First-principles data

We ran DFT-r2SCAN on the scandium tin antimonide Sc2SnSb (Cmcm, orthorhombic) (species: F2 N2 O2) and found that its energy given off on taking up F2 is 10.44 eV per molecule, its mass that the first step takes up as F2 is 8.6 %, its energy given off on taking up N2 is 6.00 eV per molecule, its mass that the first step takes up as N2 is 2.1 %, its energy given off on taking up O2 is 11.04 eV per molecule and its mass that the first step takes up as O2 is 3.6 %.